Calculated properties

| crystal | space group | case | method | remark | ionization potential [eV] | experiment |
|---|---|---|---|---|---|---|
| BaZnF4 | Cmc21 | (010) surface, 7.3 Å film | B3LYP | - | 9.05 | - |
| Bi2 In1 Sb1 Te6 | - | neutral vacancy on the Te sublattice (V_Te) (next to 2 Bi and 1 In) in a sheet, supercell size: 20 atoms | DFT-r2SCAN | doubtful | 5.13 | - |
| SnBiSbTe4 | R3m | sheet, 1 layer | r²SCAN+rVV10 | doubtful | 5.09 | - |
| In3As2Sb | Imm2 | (100) surface, 8.9 Å film | DFT-PBEsol | - | 4.78 | - |
| Al2 Se1 Te1 | - | neutral antisite Se on the Te sublattice (Se_Te) in a sheet, supercell size: 36 atoms | HSE06@PBE | doubtful | 5.83 | - |
| C1 Ge1 Sn2 (11-20) surface | R3m, #160 | 7.8 Å slab | DFT-PBEsol | - | 4.28 | - |
| Al1 N3 Sc2 (100) surface | Cmc21, #36 | 16.0 Å slab | TPSS | - | 2.59 | - |
| SiGe5 | I-4m2 | (100) surface, 6.0 Å film, hydrogen-capped | DFT-PBE | - | 4.56 | - |
| wurtzite silver bromide (11-20) surface | - | 8.7 Å slab | DFT (LDA) | - | 6.55 | AgBr (Fm-3m): ionisation energy = 6 eV (p-type) |
| S1 Se1 Zr1 | - | sheet | DFT-PBEsol | - | 5.84 | - |
| aluminum tantalate (001) surface | C2/m, #12 | 12.3 Å slab | DFT-PBE | - | 6.83 | - |
| gallium selenide | C2/m, #12 | sheet, 1-layer | DFT-r2SCAN | - | 5.52 | GaSe (phase not stated): ionisation energy = 5.4 eV |
| Al2 P1 Sb1 (11-20) surface | R3m, #160 | 6.2 Å slab | r²SCAN+D3(BJ) | - | 5.31 | - |
| 2H-tin disulfide | - | sheet, 1-layer | r²SCAN+D3(BJ)-ATM | - | 7.11 | SnS2 (P-3m1): ionisation energy = 6.44 eV (single crystal, 300 K, slight surface contamination, possible band bending, XPS) |
| Mo2 S3 Se3 W1 | Cm, #8 | sheet, N = 2 layers | DFT-PBE | doubtful | 4.91 | - |
| B3 titanium carbide (110) surface | - | 11.7 Å slab | DFT-PBEsol | - | 3.55 | - |
| Ge1 Se2 Sn1 | P21/m, #11 | sheet, N = 2 layers | DFT (LDA) | - | 4.96 | - |
| Al1 Ga1 N1 P1 (11-20) surface | P3m1, #156 | 3.5 Å slab | HSE03 | - | 6.08 | - |
| ferroelectric lithium niobate (11-20) surface | - | 5.1 Å slab | DFT-r2SCAN | - | 6.61 | - |
| lithium iodide | - | (001) film, thickness ~15 Å, Ag replacing the outermost Li atoms | r²SCAN+rVV10 | - | 5.19 | - |
| Al1 Ga5 P6 (010) surface | Cm, #8 | 11.5 Å slab | HSE06@PBE | - | 5.84 | - |
| InAl2P3 | P3m1 | (11-20) surface, 5.9 Å film | DFT-PBEsol | - | 5.55 | - |
| anatase hafnium oxide (001) surface | I41/amd, #141 | 13.1 Å slab | DFT-PBEsol | - | 5.95 | - |
| WMoTe2Se2 | - | sheet | vdW-DF-cx | - | 5.10 | - |